Computed values

Within r2SCAN, La₂RhZn₁₆ (space group R3m, rhombohedral) (remark: metallic, and in good metals electrons carry most of the heat) is found to have a bulk over shear modulus of 2.00, a longitudinal sound speed of 4.42 km/s, a transverse sound speed of 2.42 km/s, a mean sound speed of 2.70 km/s, a Debye temperature of 317 K and a minimum lattice thermal conductivity of 0.80 W/(m K).
Ca₅Ag₄Zn (space group P4/mmm, tetragonal) was studied in r2SCAN, where its absorption of a small sphere in water (400 to 700 nm) equals 44 μm²/μm³ and its absorption of a small sphere in water (700 to 1350 nm) equals 6.8 μm²/μm³.
Ba₃Mg₂Al₇ (space group R3̄m, rhombohedral) was studied in r2SCAN, where its formation energy equals -0.21 eV per atom.
BaFe₂(P₂O₇)F₂ (space group Pmmn, orthorhombic) was studied in HSE06, where its sizes of the largest moments within atomic spheres (Fe) equals 3.46 μB.